* ScWAs3 (Cmc21): r2SCAN+rVV10 magnetic moment per atom 0.0 μ_B/atom
* ordered AlSb0.5As0.5 (P-4m2): r2SCAN+rVV10 volume 26 Å3/atom
* TiCr3B8 (R3m), no spin: r²SCAN ΔEf -0.5 eV/atom
* (211) MnBe2 surface (Fd-3m): r²SCAN surface energy σ 2.7 J/m2
* ordered In0.6Ga0.4Sb (C2): r2SCAN+rVV10 ΔEf -0.2 eV/atom
* OI-hafnium dioxide: derived from the RPA on the volume (on r2SCAN's orbitals) density (RPA) 10.66 g cm⁻³ [experiment: HfO2 (phase not stated): density 10.2 g/cm³]
* ferric selenide (Fe2Se3) (Pmmn): r2SCAN+rVV10 volume 24 Å3/atom
* SrHf(BO3)2 (R3): PBE0 computed E_gap 7.7 eV